Calculated properties

Compound, Symmetry, Case, Method, Remark, Result, experiment
TaVSi2P2, "P4mm, no. 99", -, DFT (r2SCAN), -, lowest optical phonon at the zone centre (negative if imaginary) 121.7 cm⁻¹, -
Au2Pd2SnSb, "I4mm, no. 107", -, DFT-PBEsol, -, lowest optical phonon at the zone centre (negative if imaginary) 53.31 cm⁻¹, -
Hf4InB2P, "P-6m2, no. 187", -, MACE-MPA-0 (machine-learned potential), -, lowest optical phonon at the zone centre (negative if imaginary) 56.48 cm⁻¹, -
RbAlSi, "P6_3/mmc, no. 194", -, DFT (r2SCAN), -, lowest optical phonon at the zone centre (negative if imaginary) 52.36 cm⁻¹, -
Sb2AsBi9, P1, -, rVV10, -, lowest optical phonon at the zone centre (negative if imaginary) 27.55 cm⁻¹, -
BaCaSbF, "P4/nmm, no. 129", with the lattice vectors of BaCaAsF, DFT (r2SCAN), -, lowest optical phonon at the zone centre (negative if imaginary) 65.90 cm⁻¹, -
La2SeF2Cl2, R-3m, -, r2SCAN+D3(BJ), -, lowest optical phonon at the zone centre (negative if imaginary) 55.74 cm⁻¹, -
monoclinic indium tantalate, -, "(001)-plane biaxial strain: +1%, cell clamped out of plane", DFT-PBEsol, -, lowest optical phonon at the zone centre (negative if imaginary) 102.1 cm⁻¹, -
YAgZnAl2, "I4mm, no. 107", -, PET-MAD-S 1.6 (machine-learned potential), -, lowest optical phonon at the zone centre (negative if imaginary) 91.65 cm⁻¹, -
YPdAg4, "R3m, no. 160", -, DFT-PBEsol, -, lowest optical phonon at the zone centre (negative if imaginary) 39.97 cm⁻¹, -
IrAsTe, "Pmn2_1, no. 31", "biaxial ε∥ = -2%, (100) plane", SevenNet-0 (machine-learned potential), -, lowest optical phonon at the zone centre (negative if imaginary) 46.24 cm⁻¹, -
GaAl4AsSb4, "R3m, no. 160", "biaxial ε∥ = +3%, (0001) plane", PET-MAD-S 1.6 (machine-learned potential), -, lowest optical phonon at the zone centre (negative if imaginary) 36.90 cm⁻¹, -
CaCdZn2S4, "Amm2, no. 38", +1.5% [100] uniaxial strain, DFT (r2SCAN), -, lowest optical phonon at the zone centre (negative if imaginary) 50.72 cm⁻¹; mean electronic relative permittivity 5.011; long-wavelength refractive index (mean over directions) 2.239, -
YZr4O9, "P1, no. 1", -, DFT-PBEsol, -, lowest optical phonon at the zone centre (negative if imaginary) 95.14 cm⁻¹, -
ferroelectric LiNbO3, R3c, +1% biaxial strain in the (0001) plane, DFT-PBEsol, -, lowest optical phonon at the zone centre (negative if imaginary) 143.3 cm⁻¹; mean lattice thermal conductivity at 300 K 3.428 W/(m K); lattice thermal conductivity across the c axis at 300 K 3.070 W/(m K); lattice thermal conductivity along the c axis at 300 K 4.143 W/(m K); mean lattice thermal conductivity at 300 K with a single isotope of each element 3.431 W/(m K), "unstrained LiNbO3 (R3c): thermal conductivity 4.6 W/(m K), thermal conductivity 4.5 W/(m K) (single crystal, in the basal plane, 300 K), thermal conductivity 4.4 W/(m K) (single crystal, along c, 300 K)"
GaAl3N4, P-4m2, -, DFT (r2SCAN), "doubtful: the pseudopotential, basis or grid may have caused an error", lowest optical phonon at the zone centre (negative if imaginary) 201.3 cm⁻¹, -